transition-state theory on r²SCAN+rVV10 gives the reaction Hf(NMe2)4 → C8H23HfN4* + H* (by C-H scission, with the H going to the surface's N; Hf(NMe2)4 = tetrakis(dimethylamido)hafnium) on bare TiN(100) (1.16 nm² cell, gas at 10 Pa) (remark: this method missed its lab check on sticking probabilities; crowded by its periodic images; with estimated vibrations) a log10 of the prefactor of the reaction from the adsorbed state in s⁻¹ (250 °C) of 12.3 and a log10 of the rate constant of the reaction from the adsorbed state in s⁻¹ (250 °C) of 1.1.
transition-state theory on r²SCAN+rVV10 gives the reaction Hf(OtBu)4 → C16H35HfO4* + H* (by C-H scission; Hf(OtBu)4 = tetrakis(tert-butoxo)hafnium) at a full inhibitor layer of butylphosphonic acid (bound by BuPO3H2 → PC4H10O3* + ½ H2; 5.4 per nm²), less one molecule per cell, on clean tungsten (110) surface (1.48 nm² supercell, gas pressure 10 Pa) (remark: not checked against measurements; from a constrained structure, not a true saddle; the reference layer relaxed to a lower form; with estimated vibrations) a log10 of the prefactor of the reaction from the adsorbed state in s⁻¹ (250 °C) of 9.7 and a log10 of the rate constant of the reaction from the adsorbed state in s⁻¹ (250 °C) of -32.3.
transition-state theory on r²SCAN+rVV10 gives the reaction [C2H3O2]* + Ru(EtCp)(NC4H4) → EtCp* + [C2H3O2]Ru(NC4H4) (Ru(EtCp)(NC4H4) = (ethylcyclopentadienyl)(pyrrolyl)ruthenium) at a full inhibitor layer of acetic acid (bound by AcOH + OH* → C2H3O2* + H2O; 3.4 per nm²) on amorphous SiO₂ surface with an OH density of 4.1 nm⁻² (1.45 nm² supercell, gas pressure 10 Pa) (remark: not checked against measurements; a higher saddle may lie on the way; from a constrained structure, not a true saddle; one patch of a glass that a learned potential made; the slab has a lower form; with estimated vibrations) a log10 of the prefactor of the reaction from the adsorbed state in s⁻¹ (250 °C) of 11.8 and a log10 of the rate constant of the reaction from the adsorbed state in s⁻¹ (250 °C) of -14.0.
transition-state theory on r²SCAN+rVV10 gives the reaction Ru(chd)(CO)3 → Ru(chd)(CO)3* (between the inhibitors; Ru(chd)(CO)3 = tricarbonyl(1,3-cyclohexadiene)ruthenium) at a full inhibitor layer of trimethoxy(propyl)silane (bound by Si(nPr)(OMe)3 → SiC6H15O3* + ½ H2; 1.9 per nm²) on clean ruthenium (0001) surface (1.57 nm² supercell, gas pressure 10 Pa) (remark: not checked against measurements; from a constrained structure, not a true saddle; the inhibitors move aside, over an unknown barrier; the top may be a constrained point on the way into the layer; with estimated vibrations) a log10 of the prefactor of the reaction from the adsorbed state in s⁻¹ (250 °C) of 12.1 and a log10 of the rate constant of the reaction from the adsorbed state in s⁻¹ (250 °C) of -0.6.
transition-state theory on r²SCAN+rVV10 predicts that the reaction Mo(NtBu)2(NMe2)2 → Mo(NtBu)(NMe2)2* + NtBu* (Mo(NtBu)2(NMe2)2 = bis(tert-butylimido)bis(dimethylamido)molybdenum) at a full inhibitor layer of pyridine (bound by pyridine → C5H4N* + ½ H2; 4.6 per nm²), less one molecule per cell, on clean molybdenum (110) surface (1.54 nm² supercell, gas pressure 10 Pa) (remark: not checked against measurements; from a constrained structure, not a true saddle; its electronic state is in doubt; the inhibitors move aside, over an unknown barrier; with estimated vibrations) has a log10 of the prefactor of the reaction from the adsorbed state in s⁻¹ (250 °C) of 9.5 and a log10 of the rate constant of the reaction from the adsorbed state in s⁻¹ (250 °C) of -35.3.
transition-state theory on r²SCAN+rVV10 predicts that the reaction MoOCl4 → MoOCl3* + Cl* on amorphous TiO2 with 4.1 OH per nm² (1.46 nm² cell, gas at 10 Pa) (remark: this method missed its lab check on sticking probabilities; a lower path may exist; one patch of a glass that a learned potential made) has a log10 of the prefactor of the reaction from the adsorbed state in s⁻¹ (250 °C) of 11.9 and a log10 of the rate constant of the reaction from the adsorbed state in s⁻¹ (250 °C) of 6.8.
transition-state theory on r²SCAN+rVV10 predicts that the reaction [C11H19O2]* + Mo(CO)6 → [C11H19O2]Mo(CO)5* + CO at a full inhibitor layer of 2,2,6,6-tetramethyl-3,5-heptanedione (enol) (bound by Hthd + NH2* → C11H19O2* + NH3; 1.7 per nm²), less one molecule per cell, on amorphous Si₃N₄, surface groups: 4.3 NH₂/nm² + 4.3 NH/nm² (1.16 nm² supercell, gas pressure 10 Pa) (remark: not checked against measurements; its edge-sharing tetrahedra may be unusually reactive; one patch of a glass that a learned potential made; the reference layer relaxed to a lower form; the slab has a lower form; with estimated vibrations) has a log10 of the prefactor of the reaction from the adsorbed state in s⁻¹ (250 °C) of 12.2 and a log10 of the rate constant of the reaction from the adsorbed state in s⁻¹ (250 °C) of -3.8.
transition-state theory on r²SCAN+rVV10 predicts that the reaction O-[C3H9Si]* + Hf(NMe2)4 → O-Hf(NMe2)3* + [C3H9Si]NMe2 (Hf(NMe2)4 = tetrakis(dimethylamido)hafnium) at a full inhibitor layer of methoxytrimethylsilane (bound by SiMe3(OMe) + H* → SiC3H9* + CH4O; 2.5 per nm²), less one molecule per cell, on amorphous HfO₂ surface with an OH density of 6.7 nm⁻² (1.19 nm² supercell, gas pressure 10 Pa) (remark: not checked against measurements; one patch of a glass that a learned potential made; with estimated vibrations) has a log10 of the prefactor of the reaction from the adsorbed state in s⁻¹ (250 °C) of 7.5 and a log10 of the rate constant of the reaction from the adsorbed state in s⁻¹ (250 °C) of -6.2.
transition-state theory on r²SCAN+rVV10 gives the reaction Hf(OiPr)4 → Hf(OiPr)3* + OiPr* (Hf(OiPr)4 = tetraisopropoxohafnium) on amorphous Al₂O₃ surface with an OH density of 7.2 nm⁻² (2.22 nm² supercell, gas pressure 10 Pa) (remark: this method missed its lab check on sticking probabilities; a higher saddle may lie on the way; an unconfirmed saddle; includes a surface proton's move; one patch of a glass that a learned potential made; other bonds change too; the saddle may be that of another motion; the slab has a lower form; with estimated vibrations) a log10 of the prefactor of the reaction from the adsorbed state in s⁻¹ (250 °C) of 13.1 and a log10 of the rate constant of the reaction from the adsorbed state in s⁻¹ (250 °C) of 11.7.
transition-state theory on r²SCAN+rVV10 predicts that the reaction [C5H9O2]* + HfCp(NMe2)3 → NMe2* + [C5H9O2]Hf(C5H5)(NMe2)2* (HfCp(NMe2)3 = (cyclopentadienyl)tris(dimethylamido)hafnium) at a full inhibitor layer of pivalic acid (bound by tBuCOOH → C5H9O2* + ½ H2; 3.4 per nm²), less one molecule per cell, on clean copper (111) surface (1.48 nm² supercell, gas pressure 10 Pa) (remark: not checked against measurements; a lower path may exist; with estimated vibrations) has a log10 of the prefactor of the reaction from the adsorbed state in s⁻¹ (250 °C) of 12.7 and a log10 of the rate constant of the reaction from the adsorbed state in s⁻¹ (250 °C) of -2.1.